2H-NbS2 (space group P63/mmc), I substituting for S, 1 in 16 by PBEsol+DMFT → maximum long-time d-shell magnetic moment in the paramagnetic phase 0.219 μB, largest instantaneous d-shell magnetic moment 1.693 μB